Relaxed structures from a DFT study of interstitial C near the interface of amorphous Al2O3 on amorphous InGaZn4O7

They can include metastable forms and reference structures, such as a clean host or a free molecule. Learned potentials proposed many of the starting structures, and made any amorphous part.

A periodic cell (Al52CGa11In11O155Zn44, charge +2), relaxed in r2SCAN:
274
Lattice="11 0 0 0 11 0 0 0 25.5228" pbc="T T T"
O 2.177 0.266 0.004
Al 3.614 1.294 0.013
Zn 0.551 1.293 0.071
Zn 3.603 4.312 0.073
O 5.557 3.872 0.151
Zn 2.403 6.779 0.152
Al 10.647 4.577 0.332
O 8.58 7.66 0.263
Zn 5.051 8.617 0.316
Ga 6.649 0.409 0.463
Zn 10.557 7.877 0.475
In 7.429 5.707 0.631
O 7.017 9.65 0.581
O 3.171 8.74 0.762
Zn 8.655 2.173 1.365
O 5.893 7.187 1.354
O 2.961 5.528 1.452
O 3.965 1.807 1.677
O 10.457 1.481 1.761
O 7.822 3.799 1.983
O 6.86 1.224 2.104
O 10.809 4.466 2.147
In 7.709 8.354 2.129
In 5.771 3.066 2.197
O 0.806 7.594 2.208
Zn 4.392 6.516 2.365
Zn 1.327 5.729 2.554
Zn 2.421 8.821 2.586
Zn 10.713 10.779 2.617
O 8.035 6.321 2.708
Ga 3.054 0.868 3.001
O 9.534 9.282 2.961
O 1.651 10.588 3.011
Zn 0.326 2.676 3.111
O 4.961 4.834 3.193
In 9.065 4.644 3.562
Zn 6.178 0.405 3.729
O 2.125 2.328 3.741
Zn 10.609 7.795 3.724
O 3.811 7.855 3.674
O 6.986 9.53 3.667
O 4.316 10.834 3.814
Zn 6.505 5.69 3.989
O 5.225 2.452 4.298
In 3.48 3.763 4.334
O 2.047 5.447 4.426
Zn 5.431 8.64 4.54
Ga 8.654 10.146 4.54
O 10.272 0.257 4.674
O 10.372 3.345 4.751
O 7.537 4.372 4.973
O 9.866 6.326 4.966
O 0.947 8.431 5.045
Zn 1.038 10.414 5.02
O 7.565 0.556 5.248
O 6.617 7.133 5.221
Zn 2.65 7.39 5.161
Zn 4.276 0.221 5.721
In 0.468 4.869 5.749
O 9.029 8.873 5.838
Zn 9.618 1.662 5.91
In 6.62 2.791 5.939
Ga 8.282 7.154 5.853
O 2.391 0.163 6.194
C 4.587 4.776 6.159
O 5.279 9.587 6.194
O 4.64 5.899 6.286
O 1.942 3.647 6.688
In 10.783 8.047 6.792
Zn 6.746 10.747 6.901
O 5.385 1.32 6.96
Zn 1.657 1.716 6.958
O 3.158 7.876 6.964
O 8.265 2.3 7.203
O 0.586 6.18 7.431
O 10.838 1.604 7.567
Zn 2.548 9.657 7.57
O 8.786 7.05 7.693
Zn 5.108 8.44 7.73
O 0.65 9.527 7.808
O 6.202 4.033 7.892
Zn 2.371 6.775 8.303
Zn 9.735 2.914 8.545
O 6.777 9.66 8.52
Zn 4.283 1.127 8.55
Ga 1.985 3.811 8.559
Zn 0.031 0.063 8.745
Zn 7.377 5.807 8.68
O 5.595 6.764 8.656
Zn 7.018 2.435 8.754
Zn 4.859 4.934 8.777
O 2.637 2.113 8.896
O 3.925 10.195 8.865
Zn 10.276 5.742 8.987
O 8.73 4.558 9.239
O 3.076 5.125 9.235
In 8.446 8.632 9.244
O 0.383 4.023 9.416
O 9.521 10.309 9.768
O 5.72 1.472 9.89
O 2.414 7.737 9.917
O 8.585 2.154 10.077
O 10.442 7.226 10.213
Zn 5.754 10.322 10.195
O 1.233 0.041 10.305
O 7.599 7.158 10.419
Zn 5.639 7.34 10.529
In 2.885 9.631 10.721
Ga 8.572 0.519 10.912
In 2.205 1.749 11.031
Ga 8.4 3.78 11.074
Ga 1.068 7.332 11.071
O 6.562 3.994 11.246
O 4.815 8.899 11.294
Ga 5.432 2.5 11.394
Zn 0.415 4.426 11.395
O 7.197 10.502 11.446
O 3.738 3.241 11.49
Zn 3.421 5.157 11.466
Zn 10.822 10.102 11.469
O 3.618 0.36 11.751
O 9.607 5.006 11.789
Zn 8.999 7.011 11.769
O 4.953 6.186 12.004
O 1.205 8.88 12.049
O 1.651 5.827 12.074
O 9.811 0.531 12.243
O 0.76 2.717 12.183
O 9.424 8.721 12.634
O 8.429 2.726 12.847
Zn 6.478 5.322 12.8
Zn 4.737 7.893 13.048
O 5.671 1.669 13.111
Zn 7.769 9.624 13.069
Ga 10.183 2.101 13.183
Al 4.182 0.543 13.393
O 8.008 6.28 13.592
Zn 0.019 8.63 13.708
Zn 9.666 5.332 13.782
O 2.989 7.563 13.88
Ga 7.131 2.459 14.121
Zn 4.322 3.277 14.089
Al 1.975 6.108 14.062
O 6.363 8.356 14.114
O 3.212 1.67 14.221
Zn 1.599 2.697 14.162
O 2.727 4.459 14.198
O 0.189 6.711 14.219
O 6.185 4.101 14.334
O 4.241 9.997 14.319
O 10.483 3.762 14.38
O 0.2 1.309 14.453
O 7.198 10.682 14.614
O 1.243 9.67 14.831
Al 7.578 7.336 14.985
Al 2.854 8.953 14.95
Al 5.793 9.787 15.272
Al 0.358 0.029 15.562
O 7.813 1.921 15.757
O 9.074 7.821 15.839
O 9.706 10.43 15.941
Al 8.133 0.212 15.98
O 4.329 5.711 16.005
O 1.777 6.012 15.966
O 4.575 3.255 16.145
Al 10.739 3.777 16.108
Al 2.942 4.46 16.14
Al 5.886 4.798 16.066
Al 0.136 6.739 16.053
O 1.484 3.264 16.241
O 6.81 6.39 16.228
O 5.314 0.168 16.554
O 10.084 5.418 16.58
O 3.188 8.431 16.59
O 6.396 8.917 16.703
O 7.378 4.164 16.985
Al 9.729 8.985 16.973
O 0.891 0.533 17.079
Al 4.823 1.793 17.107
O 0.331 8.214 17.066
O 9.843 2.861 17.246
Al 3.515 6.506 17.419
Al 1.601 2.003 17.526
Al 7.948 2.54 17.54
Al 8.537 5.371 17.542
O 7.731 0.051 17.723
Al 6.42 7.472 17.803
Al 1.921 8.666 17.829
O 3.27 1.543 17.934
O 3.054 4.739 17.922
Al 6.078 10.263 17.983
O 6.149 2.342 18.203
O 5.022 6.56 18.44
O 7.774 6.603 18.572
O 2.408 7.202 18.622
O 9.459 9.435 18.67
O 1.081 2.943 18.922
O 2.213 10.041 18.852
O 8.771 1.912 19.115
Al 10.189 3.072 19.109
O 9.164 4.573 19.09
O 5.968 8.829 19.075
Al 8.93 0.149 19.247
O 5.076 0.145 19.322
Al 3.314 0.359 19.257
Al 2.492 4.178 19.469
Al 5.721 3.091 19.725
O 3.913 3.09 20.102
O 6.44 4.683 20.06
O 1.123 5.282 20.068
Al 8.174 5.612 20.148
Al 5.182 5.925 20.082
Al 9.982 8.498 20.061
O 0.71 8.406 20.154
O 10.662 0.244 20.271
Al 1.998 6.953 20.326
Al 1.168 10.139 20.42
O 9.335 6.978 20.466
O 3.56 5.567 20.639
Al 5.015 8.638 20.556
O 7.744 10.794 20.559
O 2.427 0.427 20.806
Al 6.094 0.336 20.858
O 10.525 3.019 20.959
O 3.285 8.324 20.97
O 5.88 2.059 21.155
O 5.837 7.159 21.193
Al 0.56 4.356 21.428
O 5.268 9.98 21.646
Al 10.732 1.414 21.68
O 9.496 9.163 21.655
Al 4.226 2.604 21.841
O 8.363 5.523 22.015
O 2.166 3.755 22.078
O 1.808 6.613 22.139
Al 9.015 7.274 22.186
Al 8.384 10.457 22.235
O 0.931 10.054 22.379
O 9.227 1.093 22.535
Al 3.272 5.326 22.503
Al 2.333 0.297 22.595
Al 2.945 8.064 22.729
O 3.938 1.135 22.802
O 4.684 4.058 22.808
O 6.817 0.302 22.982
O 1.044 1.593 22.986
O 10.784 4.806 22.98
Al 5.95 7.211 23.074
O 7.634 7.872 23.05
O 4.18 6.827 23.172
Al 8.946 4.565 23.331
O 10.404 7.477 23.296
O 7.548 3.356 23.386
Al 10.594 9.291 23.384
Al 5.059 10.532 23.371
Al 7.878 1.637 23.526
O 3.241 9.818 23.493
Al 0.772 6.348 23.645
Al 1.634 3.261 23.789
Al 6.03 4.184 23.948
O 8.944 9.908 23.915
O 2.3 5.099 24.127
O 5.75 8.854 24.067
O 6.486 5.849 24.185
O 1.89 7.858 24.199
Al 7.728 8.809 24.589
O 3 2.705 24.78
Al 2.097 9.523 25.014
O 5.038 0.347 25.081
O 0.381 3.161 25.119
O 9.049 4.749 25.11
O 0.272 9.525 25.12
O 7.997 1.413 25.246
O 0.364 6.133 25.456

A periodic cell (Al52CGa11In11O155Zn44, charge +3, net moment 1 μB), relaxed in r2SCAN:
274
Lattice="11 0 0 0 11 0 0 0 25.5228" pbc="T T T"
O 2.124 0.311 0.043
Al 3.563 1.346 0.024
Zn 0.5 1.344 0.115
O 5.511 3.981 0.145
O 8.389 7.658 0.146
Zn 10.325 7.861 0.057
Al 10.623 4.59 0.351
Zn 5.055 8.604 0.382
Ga 6.612 0.506 0.459
In 7.347 5.709 0.513
Zn 2.147 7.002 0.471
O 6.951 9.728 0.624
O 3.203 8.859 0.809
Zn 8.553 2.407 1.363
O 2.964 5.559 1.456
O 5.963 7.118 1.488
O 3.909 1.885 1.692
O 10.347 1.622 1.788
O 7.662 4.072 2.016
O 6.755 1.416 2.104
In 7.727 8.376 2.092
In 5.574 3.219 2.219
O 10.772 4.492 2.167
O 1.04 7.566 2.187
Zn 4.391 6.457 2.429
Zn 1.341 5.657 2.625
Zn 2.449 8.922 2.642
Zn 10.686 10.951 2.664
O 8.885 6.762 2.78
O 9.452 9.506 2.893
Ga 2.99 0.964 3.015
O 1.607 10.667 3.041
Zn 0.274 2.779 3.137
Zn 10.499 7.814 3.333
Zn 6.144 0.234 3.477
O 4.756 4.808 3.465
In 8.965 4.854 3.608
O 3.748 7.81 3.721
O 6.893 9.408 3.695
O 4.275 10.818 3.724
O 2.047 2.38 3.794
O 1.88 5.439 4.535
Zn 5.215 8.783 4.496
Ga 8.627 10.156 4.512
O 4.907 2.391 4.56
O 10.246 0.228 4.785
O 10.254 3.394 4.773
In 3.275 3.786 4.757
Zn 5.927 5.556 4.766
O 7.399 4.363 4.918
O 0.798 8.404 4.859
Zn 1.065 10.39 5.035
O 7.412 0.541 5.109
Zn 2.476 7.292 5.131
O 9.675 6.228 5.322
Zn 4.321 0.617 5.565
In 6.757 2.554 5.692
O 6.383 7.145 5.671
O 8.798 8.888 5.842
Zn 9.771 1.716 5.95
In 0.315 4.862 5.882
Ga 8.159 7.11 6.035
O 2.482 0.174 6.153
O 5.038 9.669 6.21
O 4.609 4.813 6.615
In 10.603 8.071 6.559
O 1.943 3.619 6.662
Zn 6.69 10.748 6.833
O 3.152 7.606 6.944
O 5.5 1.346 7.072
Zn 1.72 1.647 7.087
O 8.291 2.329 7.155
C 5.476 4.091 7.165
Zn 3.191 9.619 7.268
Zn 5.737 8.281 7.393
O 0.464 6.273 7.451
O 10.882 1.493 7.605
O 0.863 9.299 7.661
O 8.71 7.151 7.851
Zn 3.911 6.325 8.22
O 5.92 4.024 8.3
Zn 1.631 7.601 8.333
O 6.854 9.655 8.39
Zn 4.309 1.167 8.626
Zn 9.85 2.865 8.602
Ga 2.078 3.875 8.566
Zn 7.12 2.181 8.693
O 5.702 6.84 8.651
Zn 0.247 10.853 8.661
O 2.649 2.123 8.891
O 3.971 10.269 8.934
Zn 10.231 5.748 9.003
Zn 7.38 5.853 8.972
O 8.701 4.512 9.221
O 0.404 4.013 9.339
O 3.203 5.02 9.339
In 8.419 8.705 9.417
O 9.689 10.278 9.688
O 5.811 1.427 9.917
O 2.591 7.652 9.931
O 8.656 2.096 10.053
Zn 5.754 10.284 10.134
O 10.62 7.171 10.25
O 1.308 10.985 10.293
O 7.634 7.143 10.53
Zn 5.646 7.32 10.577
In 2.956 9.612 10.739
Ga 8.705 0.446 10.849
In 2.255 1.716 11.049
Ga 8.447 3.713 11.095
Ga 1.234 7.24 11.147
O 7.412 10.209 11.177
O 6.635 3.964 11.288
Zn 3.556 5.083 11.309
O 4.88 8.901 11.326
Ga 5.501 2.49 11.403
Zn 0.487 4.399 11.36
Zn 10.914 10.05 11.481
O 3.8 3.165 11.597
O 3.658 0.333 11.767
O 9.669 4.954 11.763
Zn 9.12 6.956 11.803
O 4.999 6.158 12.02
O 1.311 8.833 12.049
O 0.779 2.678 12.144
O 1.766 5.734 12.092
O 9.852 0.463 12.241
O 9.511 8.694 12.608
O 8.484 2.663 12.83
Zn 6.535 5.305 12.808
Zn 7.823 9.578 13.02
O 5.762 1.579 13.081
Zn 4.779 7.846 13.079
Ga 10.236 2.053 13.175
Al 4.241 0.517 13.401
O 8.082 6.239 13.591
Zn 0.081 8.588 13.717
Zn 9.724 5.269 13.781
O 3.027 7.527 13.885
Zn 4.343 3.278 14.046
Ga 7.166 2.426 14.105
Al 2.034 6.058 14.072
O 6.434 8.323 14.088
O 3.284 1.642 14.243
Zn 1.649 2.647 14.192
O 2.737 4.405 14.239
O 0.237 6.661 14.2
O 6.211 4.061 14.319
O 4.29 9.953 14.305
O 0.28 1.238 14.405
O 10.51 3.69 14.384
O 7.257 10.646 14.565
O 1.284 9.634 14.839
Al 7.635 7.298 14.978
Al 2.899 8.923 14.95
Al 5.848 9.757 15.242
Al 0.392 10.996 15.564
O 7.839 1.895 15.74
O 9.128 7.792 15.824
O 9.734 10.404 15.929
Al 8.162 0.187 15.958
O 4.35 5.691 15.992
O 1.811 6.008 15.979
Al 0.157 6.718 16.046
O 4.597 3.244 16.138
Al 10.752 3.749 16.115
Al 5.901 4.769 16.059
Al 2.975 4.423 16.151
O 6.846 6.362 16.213
O 1.493 3.242 16.253
O 5.35 0.152 16.519
O 10.098 5.392 16.561
O 3.221 8.413 16.592
O 6.445 8.901 16.682
O 7.389 4.136 16.984
Al 9.754 8.965 16.972
O 0.886 0.529 17.084
Al 4.834 1.773 17.083
O 0.353 8.196 17.064
O 9.847 2.839 17.252
Al 3.514 6.495 17.396
Al 1.6 1.994 17.542
Al 7.948 2.507 17.532
Al 8.542 5.356 17.53
O 7.749 0.05 17.707
Al 6.429 7.457 17.788
Al 1.941 8.653 17.819
O 3.277 1.529 17.911
O 3.064 4.729 17.924
Al 6.095 10.248 17.953
O 6.151 2.317 18.197
O 5.032 6.544 18.411
O 7.787 6.6 18.559
O 2.43 7.2 18.624
O 9.46 9.43 18.665
O 2.217 10.034 18.835
O 1.079 2.942 18.935
O 8.759 1.911 19.123
Al 10.178 3.07 19.107
O 9.173 4.581 19.091
O 5.96 8.823 19.052
Al 8.933 0.147 19.243
Al 3.315 0.351 19.233
O 5.073 0.123 19.293
Al 2.485 4.19 19.474
Al 5.726 3.087 19.709
O 3.919 3.098 20.083
O 6.438 4.683 20.055
O 1.11 5.304 20.063
Al 8.172 5.622 20.14
Al 5.168 5.919 20.055
O 0.708 8.412 20.142
Al 9.984 8.505 20.062
O 10.657 0.249 20.26
Al 1.993 6.972 20.322
Al 1.174 10.146 20.396
O 9.317 6.999 20.483
Al 4.999 8.651 20.539
O 3.543 5.578 20.625
O 7.735 10.789 20.56
Al 6.076 0.328 20.807
O 2.432 0.44 20.78
O 10.494 3.028 20.959
O 3.275 8.351 20.983
O 5.871 2.041 21.142
O 5.815 7.162 21.156
Al 0.535 4.367 21.407
Al 10.712 1.421 21.667
O 9.521 9.188 21.67
O 5.276 9.987 21.653
Al 4.21 2.602 21.812
O 2.145 3.755 22.035
O 8.349 5.543 22.028
O 1.79 6.657 22.141
Al 8.994 7.287 22.199
Al 8.351 10.454 22.238
O 0.942 10.064 22.345
O 9.213 1.089 22.54
Al 3.248 5.334 22.475
Al 2.321 0.313 22.568
O 3.924 1.143 22.788
O 4.653 4.056 22.782
Al 2.934 8.071 22.754
O 1.028 1.602 22.966
O 10.769 4.817 22.969
Al 5.922 7.225 23.017
O 7.58 7.959 22.965
O 6.811 0.293 23.052
O 4.17 6.823 23.143
Al 8.946 4.553 23.313
O 10.388 7.497 23.347
Al 10.581 9.345 23.318
O 7.525 3.359 23.376
Al 5.026 10.579 23.372
Al 7.875 1.643 23.541
O 3.221 9.847 23.509
Al 0.821 6.342 23.666
Al 1.606 3.269 23.758
Al 5.995 4.192 23.904
O 8.916 9.913 23.926
O 2.239 5.091 24.076
O 6.471 5.86 24.101
O 5.715 8.854 24.11
O 1.924 7.845 24.269
Al 7.601 8.884 24.53
O 2.983 2.749 24.763
Al 2.089 9.561 25.022
O 5.002 0.419 25.09
O 0.36 3.187 25.112
O 9.021 4.723 25.112
O 0.253 9.54 25.062
O 7.985 1.494 25.283
Zn 3.517 4.441 25.499
O 0.298 6.154 25.457

A periodic cell (Al52CGa11In11O155Zn44, charge +3, net moment 1 μB), relaxed in r2SCAN:
274
Lattice="11 0 0 0 11 0 0 0 25.5228" pbc="T T T"
O 5.802 4.073 -0.001
Al 10.534 4.375 0.198
O 8.389 7.622 0.174
Al 3.784 1.485 0.303
Zn 3.863 4.159 0.273
In 7.3 5.69 0.407
Ga 6.785 0.545 0.487
Zn 5.21 8.751 0.505
O 7.069 9.755 0.676
O 2.594 0.264 0.801
Zn 10.164 7.292 0.826
O 3.321 8.676 0.805
O 3.15 5.688 1.212
Zn 8.726 2.295 1.355
O 6.008 7.118 1.496
O 10.4 1.406 1.713
O 4.23 2.5 1.735
Zn 1.301 5.719 1.695
O 7.952 4.045 1.868
O 10.848 4.347 1.994
O 7.028 1.342 2.156
O 0.649 7.48 2.152
In 7.703 8.336 2.192
Zn 4.456 6.448 2.45
Zn 2.259 8.494 2.485
In 6.132 3.252 2.551
O 8.998 6.688 2.644
Ga 2.7 0.328 2.695
Zn 10.622 10.834 2.772
Zn 0.239 2.697 3.002
O 9.382 9.392 3.042
O 1.41 10.125 3.205
O 1.94 1.905 3.376
O 4.819 4.779 3.375
O 4.271 10.76 3.466
Zn 6.201 0.329 3.599
In 8.972 4.804 3.582
In 3.488 3.169 3.737
O 3.626 7.705 3.689
Zn 10.414 7.74 3.683
O 6.807 9.376 3.742
Zn 4.988 8.93 4.31
O 5.224 2.153 4.415
O 7.188 4.076 4.513
Ga 8.578 10.104 4.643
O 10.315 3.384 4.682
O 10.232 0.176 4.82
Zn 5.753 5.364 4.993
O 2.026 5.306 5.051
O 0.697 8.103 5.105
Zn 2.501 7.327 5.23
O 7.428 0.458 5.263
O 9.448 6.05 5.324
Zn 0.946 10.2 5.266
Zn 4.315 0.536 5.448
C 2.776 4.46 5.798
O 6.371 6.944 5.797
O 8.909 8.787 5.891
O 2.502 0.236 6.014
Zn 9.755 1.645 5.952
In 6.704 2.63 5.984
In 0.06 4.867 5.965
Ga 8.127 7.127 6.148
O 4.931 9.646 6.098
O 3.958 4.807 6.192
O 1.968 3.731 6.667
O 3.269 7.72 6.937
Zn 6.528 10.614 6.864
O 5.404 1.277 7.011
In 10.677 8.064 6.981
Zn 1.792 1.533 7.128
O 8.422 2.337 7.165
Zn 5.322 8.024 7.263
Zn 2.994 9.663 7.324
O 0.847 9.677 7.399
O 10.967 1.656 7.597
O 0.523 6.162 7.563
O 6.31 3.977 7.719
O 8.834 7.145 7.916
Zn 4.755 4.922 8.133
Zn 2.378 6.776 8.314
O 6.627 9.427 8.362
Zn 4.344 1.212 8.605
Zn 9.797 2.893 8.602
O 5.593 6.62 8.618
Ga 1.998 3.842 8.69
Zn 0.129 10.959 8.664
Zn 7.068 2.522 8.77
O 2.64 2.141 8.87
Zn 7.312 5.715 8.88
O 3.854 10.351 8.938
Zn 10.204 5.778 9.123
O 3.16 5.127 9.189
O 8.725 4.514 9.29
In 8.253 8.672 9.445
O 0.378 4.018 9.461
O 9.564 10.274 9.618
O 5.803 1.47 9.91
O 2.303 7.773 9.882
Zn 5.646 10.215 10.043
O 8.6 2.126 10.069
O 1.185 0.036 10.3
O 10.412 7.231 10.345
O 7.499 7.071 10.517
Zn 5.493 7.248 10.457
In 2.844 9.63 10.706
Ga 8.583 0.447 10.781
In 2.186 1.71 11.062
Ga 8.408 3.725 11.139
Ga 1.061 7.325 11.134
O 7.302 10.195 11.134
O 4.763 8.847 11.249
O 6.578 3.976 11.27
Ga 5.431 2.502 11.39
O 3.715 3.202 11.445
Zn 3.456 5.126 11.374
Zn 0.42 4.421 11.471
Zn 10.794 10.075 11.475
O 3.58 0.33 11.778
O 9.606 4.971 11.821
Zn 8.962 6.993 11.833
O 4.925 6.161 12.023
O 1.69 5.807 12.066
O 1.204 8.894 12.078
O 9.71 0.479 12.208
O 0.719 2.674 12.176
O 9.408 8.732 12.65
Zn 6.477 5.332 12.791
O 8.425 2.698 12.869
Zn 4.737 7.885 13.03
Zn 7.742 9.649 13.011
O 5.674 1.634 13.092
Ga 10.158 2.035 13.17
Al 4.162 0.545 13.407
O 8.013 6.267 13.614
Zn 0.001 8.635 13.729
Zn 9.662 5.296 13.812
O 2.99 7.564 13.873
Ga 7.106 2.449 14.128
Zn 4.31 3.3 14.098
Al 1.981 6.107 14.054
O 6.37 8.374 14.099
O 3.207 1.695 14.22
Zn 1.567 2.688 14.182
O 2.705 4.45 14.205
O 0.182 6.702 14.194
O 6.178 4.098 14.328
O 4.236 10.003 14.337
O 0.203 1.24 14.404
O 10.485 3.718 14.396
O 7.199 10.708 14.577
O 1.238 9.648 14.863
Al 7.585 7.351 14.984
Al 2.856 8.94 14.958
Al 5.8 9.799 15.26
Al 0.351 0.014 15.576
O 7.803 1.931 15.765
O 9.093 7.821 15.838
Al 8.12 0.218 15.977
O 4.32 5.724 15.987
O 1.758 6.023 15.952
Al 0.118 6.757 16.035
O 9.69 10.432 15.956
O 4.58 3.278 16.146
Al 10.73 3.788 16.123
Al 2.924 4.483 16.133
Al 5.882 4.817 16.064
O 6.793 6.419 16.222
O 1.471 3.268 16.251
O 5.323 0.194 16.559
O 10.078 5.428 16.575
O 3.19 8.407 16.595
O 6.444 8.957 16.699
O 7.38 4.19 16.997
Al 9.726 8.989 16.993
O 0.874 0.556 17.084
Al 4.836 1.827 17.106
O 0.326 8.216 17.078
O 9.822 2.896 17.276
Al 3.529 6.533 17.404
Al 1.598 2.015 17.535
Al 7.94 2.551 17.545
Al 8.543 5.394 17.554
O 7.726 0.108 17.739
Al 6.415 7.497 17.795
Al 1.916 8.654 17.845
O 3.28 1.585 17.936
O 3.038 4.768 17.908
Al 6.086 10.291 17.985
O 6.15 2.384 18.215
O 5.035 6.559 18.429
O 7.793 6.661 18.556
O 2.446 7.208 18.637
O 9.457 9.496 18.681
O 2.284 10.06 18.806
O 1.07 2.97 18.927
Al 10.173 3.123 19.127
O 9.174 4.644 19.131
O 5.921 8.854 19.066
Al 3.361 0.384 19.228
O 8.776 1.942 19.157
O 5.114 0.171 19.345
Al 8.912 0.179 19.259
Al 2.453 4.195 19.429
Al 5.74 3.178 19.72
O 0.737 8.426 20.037
O 3.924 3.208 20.086
O 6.438 4.777 20.093
O 1.139 5.308 20.097
Al 5.155 6.001 20.103
Al 10.025 8.617 20.091
Al 8.185 5.736 20.15
O 10.761 0.232 20.309
Al 2.01 6.984 20.335
Al 1.295 10.115 20.389
O 9.293 7.14 20.495
Al 4.957 8.753 20.564
O 7.769 10.795 20.615
O 3.531 5.705 20.698
O 2.507 0.455 20.778
Al 6.115 0.387 20.889
O 10.523 3.059 20.981
O 3.233 8.459 20.98
O 5.886 2.122 21.137
O 5.732 7.264 21.223
Al 0.571 4.387 21.453
Al 10.757 1.441 21.651
O 9.669 9.276 21.74
O 5.262 10.05 21.718
Al 4.221 2.694 21.808
O 8.344 5.678 22.018
O 2.159 3.763 22.105
O 1.734 6.752 22.182
Al 9.025 7.405 22.232
O 1.248 9.786 22.301
Al 8.415 10.445 22.309
O 9.273 1.11 22.549
Al 3.215 5.438 22.51
Al 2.436 0.323 22.56
Al 2.643 8.347 22.706
O 3.997 1.228 22.778
O 4.645 4.175 22.753
O 1.1 1.506 22.927
O 10.763 4.893 22.95
O 7.597 8.183 22.912
O 6.86 0.355 23.04
Al 5.886 7.45 23.04
O 7.554 3.424 23.202
Al 8.968 4.603 23.202
O 4.045 7.068 23.289
O 10.371 7.559 23.433
Al 10.728 9.37 23.428
Al 7.913 1.727 23.483
Al 5.093 10.689 23.452
Al 0.752 6.407 23.74
O 3.289 10.029 23.699
Al 1.697 3.227 23.812
Al 6.073 4.331 23.751
O 6.446 6.029 23.977
O 9.044 9.962 24.023
O 2.27 5.163 24.105
O 5.78 8.977 24.189
O 1.773 8.022 24.347
Al 7.724 8.921 24.589
O 3.012 2.686 24.86
O 0.569 10.24 24.89
O 0.302 2.992 24.971
O 8.974 4.716 24.981
Zn 3.174 6.826 25.111
O 5.146 0.568 25.175
O 8.085 1.557 25.214
Al 2.257 9.662 25.199
Zn 0.214 1.067 25.348
O 0.268 5.956 25.465
